Simulation summary

DFT-HSE06 gives S on O's site next to S on O's site in monoclinic HfO2 (P21/c) (charge -1, spin 1/2, on the O site with 3 Hf at a mean 2.08 Å and the O site with 3 Hf at a mean 2.08 Å, about C1 symmetry, nucleus: Hf with 7 O at 2.04 to 2.20 Å, 4.02 Å from the atom with the most spin) (remark: hardly checked against measurements for such a metal; the orbital term is left out, and may be large; the isotropic part lacks core polarization) a Hf-177 isotropic HFCC of 33.1 MHz and an axial part (A∥ − A_iso)/2 of the ¹⁷⁷Hf hyperfine tensor of -0.83 MHz.